{"formula": "HoScO2Cl2", "sg": "P21/m", "xc": "r2SCAN+rVV10", "bulk modulus [GPa]": 47}
{"formula": "ScBeSi", "sg": "P6̄2m", "xc": "r²SCAN", "bulk modulus [GPa]": 104}
{"formula": "HfFe₂Si₂", "sg": "I4/mmm", "case": "spin polarization neglected", "xc": "r²SCAN", "bulk modulus [GPa]": 205}
{"formula": "CoPdP6", "sg": "C2/m", "xc": "r²SCAN", "bulk modulus [GPa]": 137}
{"formula": "HfTa₃C₄", "sg": "Pm3̄m", "xc": "r²SCAN", "bulk modulus [GPa]": 316}
{"formula": "TmYbPt₆B₂", "sg": "P4mm", "xc": "PBE", "bulk modulus [GPa]": 178}
{"formula": "Lu₄Zr₄O₃", "sg": "I4/mmm", "case": "spin polarization neglected", "xc": "r²SCAN", "bulk modulus [GPa]": 112}
{"formula": "LaPt₄B₄", "sg": "P4₂/n", "xc": "PBE", "bulk modulus [GPa]": 191}
{"formula": "LaAgO₂", "sg": "R3̄m", "xc": "r2SCAN+rVV10", "bulk modulus [GPa]": 102}
{"formula": "Au₂Be", "sg": "I4/mmm", "xc": "r²SCAN", "bulk modulus [GPa]": 152}
{"formula": "LiU3O8", "sg": "Amm2", "xc": "r²SCAN", "bulk modulus [GPa]": 171}
{"formula": "NiAuSb2", "sg": "P-3m1", "xc": "r²SCAN", "bulk modulus [GPa]": 103}